According to r²SCAN+rVV10 fit to orders, VSBr in P2<sub>1</sub>/m, No. 11 has a magnon bandwidth by the fit to orders of 514 meV, a Curie-Weiss temperature by the fit to orders of 1094 K and a mean-field ordering temperature by the fit to orders of 1094 K. At the r²SCAN+rVV10 fit to orders level, Cr2Se2S in Pbcn shows a magnon bandwidth by the fit to orders of 112 meV, a Curie-Weiss temperature by the fit to orders of 455 K, a mean-field Curie temperature by the fit to orders of 455 K and a spin-wave stiffness by the fit to orders of 223 meV Å². At the r²SCAN+rVV10 fit to orders level, CrO<sub>2</sub> in Pmmn, No. 59 shows a magnon bandwidth by the fit to orders of 794 meV, a Curie-Weiss temperature by the fit to orders of 1590 K and a mean-field ordering temperature by the fit to orders of 1590 K.